Computed values

Sn3CSi12 (P3m1) by DFT (PBE) (remark: doubtful: it includes the strain energy of another functional's geometry) -> energy of mixing from SnSi3 and CSi3 in the P3m1 structure 16.60 meV/atom
Ti2NbCAs2 (P3m1), Zr on the Ti site (Zr_Ti) (6-fold site), 1 in 8 by DFT (PBEsol) -> substitution energy -0.08 eV
ordered NiGe0.5Si0.5 (P21/m), neutral Ni vacancy (V_Ni) (site 1 of 2), 32-atom cell by DFT (PBEsol) -> density of states within about 0.4 eV of the Fermi level 0.327 states/eV per atom
ordered InSe0.5S0.5 (Cm), nanosheet, 2 layers by PBE+D3(BJ) (remark: doubtful) -> ionization potential 5.77 eV
ordered Ga0.5Al0.5Sb0.25As0.75(11-20) surface (R3m), 8.3 Å film by r2SCAN meta-GGA (remark: doubtful: it includes the strain energy of another functional's geometry) -> surface energy 0.67 J/m²
InGaPAs (R3m), neutral As-on-In antisite, 28-atom cell by DFT (PBE) -> mean outward shift of the defect site's first shell of neighbours -0.017 Å, largest shift of a host atom 0.081 Å
ordered Si2.5Ge0.5N4 (Pm), neutral N vacancy (V_N) (site 6 of 8), 28-atom cell by DFT (PBE) (remark: doubtful) -> net spin moment of the cell 0.332 μB, largest spin moment on one atom 0.051 μB
cubic perovskite RbVF3, Sn on the vanadium site (Sn_V), 1 in 8 by DFT (PBEsol) -> net spin moment of the cell 3 μB, largest spin moment on one atom 2.529 μB
Ag3W (Fm-3m) by SevenNet-0 (machine-learned potential) (remark: doubtful: the cell and its end members may not have kept one structure) -> energy of mixing from W and Ag in the Im-3m structure 796.3 meV/atom
α-CTa2(11-20) surface (P-3m1), 4.6 Å film by r2SCAN meta-GGA -> density of states within about 0.2 eV of the Fermi level 0.721 states/eV per atom
Nb3Al8 (C2/m), Ge on the Al site (Ge_Al) (site 2 of 4), 1 in 24 by DFT (PBE) -> lattice constant a 9.537 Å, lattice constant b 3.819 Å, lattice constant c 10.03 Å, mean distance from the doped site to its 12 nearest neighbours 2.845 Å, change in volume per atom 0.046 %
m-hafnium oxide(010) surface, 5.2 Å film by DFT (PBE) (remark: doubtful: it includes the strain energy of another functional's geometry) -> surface energy 2.48 J/m²